a-In-Ga-O (cation ratio In:Ga = 1:2), O atom (bonded to 1 In and 2 Ga; 2.83 Å from the defect) at an O vacancy holding two H (charge 0; as two H on metals; the missing O was bonded to 2 Ga; nearest metals Ga at 1.7 Å, Ga at 1.9 Å, Ga at 2.6 Å, In at 3.4 Å and In at 3.5 Å) | r²SCAN (remark: such values missed their lab check; a learned potential made the glass; includes a lasting rearrangement of the glass) | ¹⁷O C_Q 4.98 MHz | η_Q 0.53
amorphous In-Ga oxide (In:Ga = 1:5), O atom (bonded to 1 In and 2 Ga; 3.08 Å from the defect) at an O vacancy with two H 4.2 and 7.2 Å away (charge +2; as one H on metal and a hydroxyl; the missing O was bonded to 3 Ga; the metals nearest to the vacant site are Ga at 1.9 Å, Ga at 2.2 Å, Ga at 2.3 Å, Ga at 3.0 Å and Ga at 3.0 Å) | r²SCAN (remark: such values missed their lab check; a learned potential made the glass) | ¹⁷O C_Q 6.74 MHz | η_Q 0.46
amorphous In-Ga-Zn oxide (In:Ga:Zn = 3:2:1), O atom (bonded to 1 In, 2 Ga and 1 Zn at 1.89 to 2.14 Å), defect-free, quenched sample 5 | HSE06 on r2SCAN geometries (remark: such values missed their lab check; a learned potential made the glass) | ¹⁷O C_Q 2.94 MHz
amorphous 1:2:1 indium-gallium-zinc oxide, O atom (bonded to 2 In, 1 Ga and 1 Zn; 2.66 Å from the defect) at an O vacancy (charge +2; the missing O was bonded to 1 In and 2 Zn; nearest metals Zn at 2.0 Å, In at 2.0 Å, Zn at 2.1 Å, Ga at 3.5 Å and In at 3.7 Å) | LAK on r2SCAN geometries (remark: such values missed their lab check; a learned potential made the glass; includes a lasting rearrangement of the glass) | ¹⁷O C_Q 2.32 MHz
amorphous 2:3:1 indium-gallium-zinc oxide, O atom (bonded to 3 Ga; to 1 In and 3 Ga without the defect; 2.73 Å from the defect) at an O vacancy holding two H (charge +2; as one H on metal and a hydroxyl; the missing O was bonded to 1 In and 2 Ga; nearest metals Ga at 1.8 Å, In at 2.2 Å, Ga at 2.5 Å, Ga at 3.4 Å and Ga at 3.8 Å) | r²SCAN (remark: such values missed their lab check; a learned potential made the glass) | ¹⁷O C_Q -3.37 MHz | η_Q 0.58
amorphous In-Zn oxide (In:Zn = 2:1), O atom (bonded to 4 In at 2.11 to 2.32 Å), defect-free, quenched sample 6 | r²SCAN (remark: such values missed their lab check; a learned potential made the glass) | ¹⁷O C_Q 2.75 MHz | η_Q 0.77
amorphous Ga-Zn oxide (Ga:Zn = 5:1), O atom (bonded to 2 Ga and 1 Zn at 1.85 to 1.92 Å), defect-free, quenched sample 4 | r²SCAN (remark: such values missed their lab check; a learned potential made the glass) | ¹⁷O C_Q 4.68 MHz | η_Q 0.62
a-In-Ga-O (cation ratio In:Ga = 2:1), O atom (bonded to 2 In and 1 Ga at 1.81 to 2.14 Å), undefected host, quenched structure no. 7 | r²SCAN (remark: such values missed their lab check; a learned potential made the glass) | ¹⁷O C_Q 5.69 MHz | η_Q 0.49